Q: What does r2SCAN meta-GGA give for Al2Pd2Mg [P4/mbm, No. 127]?
A: The 4d-projected electron count per Pd site in the occupied bands is 9.4, the EF-referenced center of mass of the occupied Pd 4d partial DOS is -4.19 eV, the 3p-projected electron count per Al site in the occupied bands is 2.5 and the EF-referenced center of mass of the occupied Al 3p partial DOS is -3.81 eV.